DFT results

Cs2TcBr5Cl [I4mm] by r2SCAN+rVV10 -> V/N 32.8 Å³ per atom
ZrNiAl3 [P2_1/m] by r2SCAN -> imaginary part of the interband dielectric function at 3 eV 18, imaginary part of the interband dielectric function at 5 eV 11